First-principles data

Compound & Symmetry & Case & Functional & Remark & Result \\
\hline
ZnO:Nb (P6₃mc) with [Nb] = 5.9×10²⁰ cm⁻³ (1.39% of Zn sites) & - & periodic neutral dopants, r2SCAN lattice of the undoped material, dopant site symmetry m, SOC not included & LAK on r2SCAN geometries & not checked against measurements; another form is close in energy, and other methods may prefer it & mean energy of the second-lowest minority-spin Nb d level in the conduction band (above the valence band edge) 4.43 eV; bottom of the second-lowest minority-spin Nb d level in the conduction band (above the valence band edge) 3.92 eV; top of the second-lowest minority-spin Nb d level in the conduction band (above the valence band edge) 4.96 eV; filling of the second-lowest minority-spin Nb d level in the conduction band 0.0 %; share on Nb of the second-lowest minority-spin Nb d level in the conduction band 48 % \\
HfZrO4 & Pc & C on O's site next to Ti on Hf's site, polar orthorhombic phase, Hf and Zr in alternate (001) planes, charge +2, on the O site with 2 Hf at 2.04 to 2.13 Å and 1 Zr at 2.17 Å, atom: C with 2 O at 1.46 to 1.48 Å, 1 Ti at 1.98 Å and 1 Hf at 2.32 Å, part of the defect & r²SCAN & - & Bader charge of C (ground state) 0.15 e \\
H abstraction from H$_{2}$O* to give OH* and H* on Mo(321) bearing 1.2 PhEt per nm² & - & 1.67 nm² cell, PhEt: ethylbenzene & harmonic transition-state theory on r2SCAN+rVV10//rev-vdW-DF2 & the same calculation in rev-vdW-DF2 missed its lab check on clean surfaces' barriers & log10 of the forward rate constant in s⁻¹ (200 °C) 10.1; log10 of the forward rate constant in s⁻¹ (300 °C) 10.6; log10 of the forward rate constant in s⁻¹ (400 °C) 10.9; log10 of the backward rate constant in s⁻¹ (300 °C, per site at unit coverages) -7.1 \\
magnesium aluminum oxide spinel & - & tantalum atom occupying a magnesium lattice site (TaMg) & DD-RSH-CAM & - & distance from the Ta atom to its nearest neighbour, O (charge 0) 1.99 Å; displacement of the Ta atom from the lattice site (charge 0) 0.35 Å; distance from the Ta atom to its nearest neighbour, O (charge -1) 1.94 Å; displacement of the Ta atom from the lattice site (charge -1) 0.41 Å; distance from the Ta atom to its nearest neighbour, O (charge -2) 1.98 Å; displacement of the Ta atom from the lattice site (charge -2) 0.45 Å \\
wurtzite GaN with Be on 12.5% of the cation sites and Hf on 12.5% of the cation sites & - & stress-free, one quasi-random Ga36Be6Hf6N48 cell, uniform polarization reversal through the layered hexagonal structure & GGA-PBEsol & not checked against measurements & switching barrier 309.2 meV per formula unit; energy of the reversed state relative to the start, with the dopants left in place -1.1 meV per formula unit; spontaneous polarization (half the charge switched along c) 126.9 μC/cm² \\
MgO & Fm-3m & interstitial Au, in the lowest form on its migration path & GGA-PBEsol & a rival form or path lies close; not checked against measurements & lowest principal value of the elastic dipole (positive if it expands the crystal) (charge -1, Fermi level at the valence band top) 33.7 eV; middle principal value of the elastic dipole (positive if it expands the crystal) (charge -1, Fermi level at the valence band top) 47.7 eV; highest principal value of the elastic dipole (positive if it expands the crystal) (charge -1, Fermi level at the valence band top) 52.0 eV \\
a Si dangling bond (backed by two Si and one O) with added CH3 near the interface of HfO2/SiO2 on Si(001) & - & 0.5 Å into the Si from interface 4, the lower (001) face of Si against SiO2 & HSE & one site in one model; shallow levels aren't counted; a lower structure may be missing; its depth differs with its charge & stable charge across the gap of Si 0.00 e \\
polar orthorhombic (Pca21) HfO2 with Ca on 6.25% of the cation sites and W on 6.25% of the cation sites & - & stress-free, one quasi-random Hf28Ca2W2O64 cell, uniform polarization reversal with the polar and spacer layers swapping roles & r2SCAN+rVV10 & another path to the same state is lower & volume per cation site (at the transition state) 35.29 Å³; computed band gap (at the transition state) 3.30 eV \\
InGaZnO$_{4}$ (amorphous) & - & O atom (bonded to 3 In and 1 Ga; 3.81 Å from the defect) at an O vacancy with one H 2.7 Å away (charge -1; as H on metal; the missing O was bonded to 1 In and 3 Zn; the metals nearest to the vacant site are In at 1.4 Å, Zn at 2.2 Å, Zn at 2.4 Å, Zn at 3.0 Å and In at 3.2 Å) & r²SCAN & such values missed their lab check; a learned potential made the glass; metals trap two of the electrons, and in HSE06 such forms are almost never as stable as charge +1; includes a lasting rearrangement of the glass & quadrupole coupling C_Q of ¹⁷O -1.55 MHz; field-gradient asymmetry η 0.88 \\
bulk solid phase of CuCl$_{2}$ & C2/m & etch reaction CuCl2(s) + 2 HNMe2(g) → Cu(NMe2)2(g) + 2 HCl(g) & RPBE//r2SCAN+rVV10 & only r2SCAN+rVV10 has a lab check's verdict & overall reaction energy per atom removed 1.63 eV \\
amorphous In-Ga-Zn-O (In:Ga:Zn = 1:4:1) & - & O atom (bonded to 1 In and 2 Ga; 2.76 Å from the defect) at an O vacancy holding two H (charge 0; as two H on metals; the missing O was bonded to 1 In, 1 Ga and 1 Zn; nearest metals Zn at 2.1 Å, Ga at 2.2 Å, In at 2.6 Å, Ga at 2.8 Å and Zn at 3.1 Å) & HSE06 on r2SCAN geometries & such values missed their lab check; a learned potential made the glass & quadrupole coupling C_Q of ¹⁷O 5.40 MHz \\
the reaction RhCl(CO)2* → RhCl(CO)* + CO* on Si-terminated MnP-type RhSi(011) (axes b < a < c) precovered with 7.6 Cl per nm² & - & 1.58 nm² cell & r2SCAN+rVV10//rev-vdW-DF2 & the same calculation in rev-vdW-DF2 missed its lab check on clean surfaces' barriers; the layer rearranges into a higher form than its reference, and a lower one may exist; any barrier to entering the layer is left out & energy of the transition state relative to the gas-phase reactant -1.68 eV \\